First-principles data

compound & symmetry & case & method & relative energy ΔE$_{PBEsol}$ referenced to the lower-energy structure reported for the trial [meV per atom] \\
\hline
alpha-MoO3 & Pnma & compare: structure & PBEsol against the same structure & 38 \\
cubic BeAl$_2$O$_4$ & Fd$\bar{3}$m & compare: structure & PBEsol against the same structure & 51 \\
orthorhombic CrBO$_3$ & Pnma & compare: structure & PBEsol against the same structure & 49 \\
rhombohedral Tb$_3$ScS$_6$ & R3 & compare: structure & PBEsol against the same structure & 88 \\
HfIrSi & P-62m & compare: structure & PBEsol against the same structure & 32 \\
YIr2Si2 & P4/nmm & compare: structure & PBEsol against the same structure & 29 \\
ZnTiN2 & P3m1 & compare: structure & PBEsol against the same structure & 15 \\
cubic RhSi & P2$_1$3 & compare: structure & PBEsol against the same structure & 2 \\
Heusler GdPd$_2$Sn & - & compare: structure & PBEsol against the same structure & 29 \\
cubic LiFe$_5$O$_8$ & F$\bar{4}$3m & compare: structure & PBEsol against the same structure & 35 \\
trigonal KAlSi$_3$O$_8$ & P3 & compare: structure & PBEsol against the same structure & 21 \\
B2O3 & Fdd2 & compare: structure & PBEsol against the same structure & 28 \\